Simulation summary

CdAg2SiTe4 in Ama2, #40 by HSE06 -> calculated band gap 0.00 eV